First-principles data

r²SCAN+U predicts that Fe1 O3 Rb1 (space group Pnma, orthorhombic) has a shear modulus of 15 GPa and a Young's modulus of 37 GPa.
r2SCAN predicts that D022 Mn3Ge has a shear modulus of 84 GPa and a Young's modulus of 204 GPa.
r2SCAN predicts that C3 S2 V4 (space group P-3m1, trigonal) has a formation energy of -0.70 eV/atom.
RPBE predicts that the (001) facet of Co1 Ru1 (space group Pmma, orthorhombic) has a surface energy of 2.32 J/m2.
r2SCAN predicts that the (10-13) facet of Cu1 Ni1 Sb2 (space group P-3m1, trigonal) (spin polarisation off) has a surface energy of 0.80 J/m2.
r²SCAN+rVV10 predicts that the (10-14) facet of Ca1 Ge1 Li2 Mg2 Te2 (space group R-3m, rhombohedral) has a surface energy of 0.53 J/m2.
r2SCAN predicts that Lu2 O2 Te1 (space group Amm2, orthorhombic) has an electronic permittivity by r2SCAN of 5.83.
rev-vdW-DF2 predicts that H2 S4 Sr1 (space group P-1, triclinic) has a density of 2.57 g/cm³ and an energy above competing phases of 84 meV/atom.
r²SCAN+U predicts that O16 Ti3 V5 (space group Cm, monoclinic) has a volume of 10.9 Å³/atom.
r²SCAN+rVV10 predicts that the (112) facet of As1 C1 Th2 (space group I-42d, tetragonal) has a surface energy of 1.43 J/m2.
r2SCAN predicts that Pr6 Pt4 Sn3 (space group I4/mcm, tetragonal) has a shear modulus of 26 GPa and a Young's modulus of 68 GPa.
r2SCAN predicts that Cs4KVWO4F8 (space group Pmm2) has a volume of 19.7 Å³/atom.
r2SCAN gives Li8 Mg1 Ni1 (space group R-3m, rhombohedral) a bulk modulus of 20 GPa.
r²SCAN+rVV10 gives Cd2 Se4 Sn1 (space group I-4, tetragonal) a formation energy of -0.59 eV/atom.
r2SCAN predicts that As4 Hf5 (space group Cmce, orthorhombic) has a magnetic moment of 0.00 μB/atom.
r2SCAN predicts that the (310) facet of Hf4 N5 Sc1 (space group I4/m, tetragonal) has a work function of 1.97 eV.